According to PBEsol on rescaled r2SCAN geometries, the Ti–Ti solute pair (both atoms on Cu lattice sites) in Cu (copper) (Fm-3m, no. 225) (cell with 108 lattice sites, actual separation 4.40 Å, nominal site separation 4.37 Å, 2 mutual host neighbours) (remark: the same calculation in r2SCAN missed its lab check on indium's pairs in Cu and Ag; the interaction reaches far, so further shells and periodic images may matter) has a binding energy of the complex (positive if association is favoured) of 0.103 eV.